According to r2SCAN meta-GGA, Ti4C2AsS (P-6m2) has an interband part of Im ε(ω) at a photon energy of 3 eV of 12 and an interband part of Im ε(ω) at a photon energy of 5 eV of 12.

At the r2SCAN meta-GGA level, Ti7Al6 (R-3m) shows an interband part of Im ε(ω) at a photon energy of 3 eV of 12 and an interband part of Im ε(ω) at a photon energy of 5 eV of 8.3.

According to r2SCAN meta-GGA, HfZrAu2Ge4 (P4mm) has an interband part of Im ε(ω) at a photon energy of 0.5 eV of 51, an interband part of Im ε(ω) at a photon energy of 0.75 eV of 52, an interband part of Im ε(ω) at a photon energy of 1 eV of 49, an interband part of Im ε(ω) at a photon energy of 1.25 eV of 39, an interband part of Im ε(ω) at a photon energy of 1.5 eV of 30 and an interband part of Im ε(ω) at a photon energy of 2 eV of 24.

At the r2SCAN meta-GGA level, Ir2RhSn2Y3Zn (Amm2) shows an interband part of Im ε(ω) at a photon energy of 0.5 eV of 72, an interband part of Im ε(ω) at a photon energy of 0.75 eV of 50, an interband part of Im ε(ω) at a photon energy of 1 eV of 40, an interband part of Im ε(ω) at a photon energy of 1.25 eV of 24, an interband part of Im ε(ω) at a photon energy of 1.5 eV of 21 and an interband part of Im ε(ω) at a photon energy of 2 eV of 14.

According to r2SCAN meta-GGA, MnZn2Ga (I4/mmm) has an interband part of Im ε(ω) at a photon energy of 0.5 eV of 80, an interband part of Im ε(ω) at a photon energy of 0.75 eV of 47, an interband part of Im ε(ω) at a photon energy of 1 eV of 30, an interband part of Im ε(ω) at a photon energy of 1.25 eV of 19, an interband part of Im ε(ω) at a photon energy of 1.5 eV of 14 and an interband part of Im ε(ω) at a photon energy of 2 eV of 23.

According to r2SCAN meta-GGA, Ga2NiY2 (C2/m) has an interband part of Im ε(ω) at a photon energy of 0.5 eV of 56, an interband part of Im ε(ω) at a photon energy of 0.75 eV of 40, an interband part of Im ε(ω) at a photon energy of 1 eV of 32, an interband part of Im ε(ω) at a photon energy of 1.25 eV of 26, an interband part of Im ε(ω) at a photon energy of 1.5 eV of 23 and an interband part of Im ε(ω) at a photon energy of 2 eV of 14.

According to r2SCAN meta-GGA, Ca2GaIr3 (R-3m) has an interband part of Im ε(ω) at a photon energy of 0.5 eV of 71, an interband part of Im ε(ω) at a photon energy of 0.75 eV of 54, an interband part of Im ε(ω) at a photon energy of 1 eV of 43, an interband part of Im ε(ω) at a photon energy of 1.25 eV of 44, an interband part of Im ε(ω) at a photon energy of 1.5 eV of 32 and an interband part of Im ε(ω) at a photon energy of 2 eV of 22.

At the r2SCAN meta-GGA level, Pd3Zn3Al (R-3m) shows an interband part of Im ε(ω) at a photon energy of 3 eV of 5.1 and an interband part of Im ε(ω) at a photon energy of 5 eV of 5.5.

According to r2SCAN meta-GGA, Hf3N8TaZr3 (R-3m) has an interband part of Im ε(ω) at a photon energy of 0.5 eV of 72, an interband part of Im ε(ω) at a photon energy of 0.75 eV of 28, an interband part of Im ε(ω) at a photon energy of 1 eV of 12, an interband part of Im ε(ω) at a photon energy of 1.25 eV of 9.8, an interband part of Im ε(ω) at a photon energy of 1.5 eV of 6.4 and an interband part of Im ε(ω) at a photon energy of 2 eV of 2.1.

At the r2SCAN meta-GGA level, HfIrRhZr (F-43m) shows an interband part of Im ε(ω) at a photon energy of 3 eV of 11 and an interband part of Im ε(ω) at a photon energy of 5 eV of 13.

At the r2SCAN meta-GGA level, La2NiCu5 (Cmcm) shows an interband part of Im ε(ω) at a photon energy of 3 eV of 12 and an interband part of Im ε(ω) at a photon energy of 5 eV of 5.3.

At the r2SCAN meta-GGA level, Sc3AuO (I4/mcm) shows an interband part of Im ε(ω) at a photon energy of 0.5 eV of 24, an interband part of Im ε(ω) at a photon energy of 0.75 eV of 21, an interband part of Im ε(ω) at a photon energy of 1 eV of 24, an interband part of Im ε(ω) at a photon energy of 1.25 eV of 18, an interband part of Im ε(ω) at a photon energy of 1.5 eV of 17 and an interband part of Im ε(ω) at a photon energy of 2 eV of 16.